Computed values

When the Co-Ni compound Co4Ni (C2/m) is calculated with MS0, the magnetic moment is 1.56 μB per atom. When Mn substituting for Sn in rutile SnO2 (P42/mnm) (1 in 8) is calculated with TM, the computed widest gap near the Fermi level is 1.433 eV and the computed gap between filled and empty levels is 1.433 eV. Experimentally, undoped SnO2 (P42/mnm) has a band gap of 3.6 eV (bulk).